crystal	symmetry	system	functional	remark	surface energy [J/m2]
Nb4NiInC2	P-6m2, hexagonal	(11-20) slab, 4.7 Å thick film	MACE-MPA-0 (machine-learned potential)	-	2.06
MgIn4Ga4	I4/mmm, tetragonal	(001) slab, 7.1 Å thick film	HSE06	doubtful: it includes the strain energy of another functional's geometry	0.34
RhCo2Ni	P4mm, tetragonal	(110) slab, 5.4 Å thick film	rMS-RPBEl	doubtful: it includes the strain energy of another functional's geometry	2.25
Zr3CAs	Cmcm, orthorhombic	(110) slab, 10.0 Å thick film	r2SCAN	-	2.28